Simulation summary

Crystal; Symmetry; Functional; Result
WTiSe4; P-6m2; rev-vdW-DF2; "density 7.144 g/cm³; mean distance to the nearest neighbour 2.555 Å; lattice constant a 3.380 Å; lattice constant c 12.86 Å; mean distance from the Ti site to its 6 nearest neighbours 2.550 Å"
HfMo5N6; P-6m2; PBEsol; "density 10.18 g/cm³; mean distance to the nearest neighbour 2.144 Å; lattice constant a 2.921 Å; lattice constant c 16.39 Å; mean distance from the Mo site to its 6 nearest neighbours 2.150 Å"
TiIn; R-3m; PBE; "density 6.715 g/cm³; mean distance to the nearest neighbour 3.009 Å; lattice constant a 3.098 Å; lattice constant c 14.52 Å; mean distance from the In site to its 12 nearest neighbours 3.054 Å"
HfLu; P-6m2; PBE; "density 11.64 g/cm³; mean distance to the nearest neighbour 3.250 Å; lattice constant a 3.334 Å; lattice constant c 5.238 Å; mean distance from the Lu site to its 12 nearest neighbours 3.292 Å"